Simulation summary

Task: estimate the HSE06 result for the neutral O interstitial (O_i) in Hf5TaC2 (P3m1) (32-atom supercell).
Answer: density of states within about 0.4 eV of the Fermi energy 0.459 states/eV per atom

Q: What does PBEsol give for a Mn atom occupying a Ti lattice site (Mn_Ti) (14-fold site) in Ti5Ni3 (P4/mmm) (1/20 substitution)?
A: The density of states within about 0.4 eV of the Fermi energy is 1.074 states/eV per atom.

Q: What does r2SCAN-L give for SrCaZr2N4 (Imma) (remark: doubtful: it includes the strain energy of another functional's geometry)?
A: The heat of formation is -1.4 eV/atom.

Task: estimate the HSE06 result for neutral Au on the Ge site (Au_Ge) in BaAuGe (P63/mmc) (24-atom supercell).
Answer: density of states within about 0.4 eV of the Fermi energy 0.522 states/eV per atom

Task: estimate the PBEsol result for Na substituting for Ta in D022 TaAl3 (I4/mmm) (1 in 9).
Answer: substitution energy E_sub 2.5 eV

Task: estimate the PBEsol+DMFT result for the (110) surface of Sc3MnNi2 (P4/mmm) (thickness t = 6.6 Å).
Answer: largest local d moment surviving at long times in the paramagnet 3.412 μB and largest instantaneous d-shell magnetic moment 3.550 μB

Experiment gives undoped PdPS (Pbcn) an optical gap of 1.38 eV (single crystal, 298 K, optical transmission).
Q: What does HISS give for a Se atom occupying a S lattice site (Se_S) in palladium phosphide sulfide (Pbcn) (1/16 substitution)?
A: The calculated maximum bandgap in the neighbourhood of the Fermi energy is 2.270 eV and the calculated energy gap between occupied and unoccupied states is 2.270 eV.

Q: What does optB88-vdW give for a neutral vacant Rh site (Vac_Rh) in HfZr2Rh2NiAl3 (Cm) (27-atom cell, chemical potentials of the pure elements) (remark: doubtful: it includes the strain energy of another functional's geometry)?
A: The formation enthalpy is 2.5 eV.

Q: What does r2SCAN give for a neutral vacant Sr site (Vac_Sr) in SrInSn4 (Immm) (24-atom supercell)?
A: The mean outward displacement of first-shell atoms from the defect site is -0.051 Å and the greatest distance moved by any host atom is 0.146 Å.

Q: What does PBEsol give for a neutral vacant N site (Vac_N) (site 2 of 3) in Ti2CrN3 (P-3m1) (48-atom supercell)?
A: The density of states within about 0.4 eV of the Fermi energy is 0.442 states/eV per atom, the spin polarisation near the Fermi level is 3.11 %, the total spin moment per cell is 15.09 μB and the largest single-site spin moment (m_max) is 1.996 μB.

Task: estimate the AM05 result for the (110) surface of MgY2Au (P4/mmm) (thickness t = 7.8 Å).
Answer: E_vac − EF 2.8 eV

Task: estimate the r2SCAN+SOC result for a Ti atom occupying a Zr lattice site (Ti_Zr) in beta-zirconium monosilicide (1/12 substitution).
Answer: substitution energy E_sub 0.6 eV

Task: estimate the PBEsol+DMFT result for a neutral vacant Fe site (Vac_Fe) (11-fold site) in FeNiB (Pmma) (36-atom supercell).
Answer: largest local d moment surviving at long times in the paramagnet 1.801 μB and largest instantaneous d-shell magnetic moment 2.309 μB

Task: estimate the OFR2 result for Pt3Au2 (P-3m1).
Answer: density of states within about 0.4 eV of the Fermi energy 0.953 states/eV per atom

Q: What does PET-OMat-S (machine-learned potential) give for KMg4Bi3 (R-3m)?
A: The heat of formation is -0.3 eV/atom.

Q: What does mBEEF give for RaPtCl6 (R-3m)?
A: The heat of formation is -1.4 eV/atom.